Calculated properties

ruthenium monosilicide (RuSi) (space group Pm-3m, cubic), interstitial Mo diffusion by PBEsol on r2SCAN geometries (remark: not checked against measurements) → relative energy of the true interstitial configuration, referenced to the most stable configuration with the atom on a host site 0.83 eV